Crystal	Case	Theory	Remark	Result
2H-aluminum nitride	substitutional Li impurity at the Al site paired with a substitutional O impurity at the N site (LiAl–ON), charge +1, spin 1, about Cs symmetry, nucleus: Al with 4 N at 1.87 to 1.92 Å, 1.92 Å from the atom with the most spin, mean of 2 alike	HSE06	the isotropic part lacks core polarization	²⁷Al isotropic hyperfine coupling constant -11.9 MHz; b(²⁷Al) = (A∥ − A_iso)/2 0.98 MHz
bare β-Si3N4(10-10)	C atom (bonded to 3 H and C; C-C 1.52 Å) of intact adsorbed ZnEt2, coverage 0.76 per nm²	r2SCAN ΔSCF on r2SCAN+rVV10 geometries	not checked against measurements; at best metastable, as a reacted form is lower	core-level C 1s binding-energy shift relative to C bonded to 3 H and C in gaseous ZnEt2 -0.44 eV; initial-state part of the C 1s shift (relative to C bonded to 3 H and C in gaseous ZnEt2) 0.79 eV; final-state contribution to the C 1s core-level binding-energy shift relative to C bonded to 3 H and C in gas-phase ZnEt2 -1.23 eV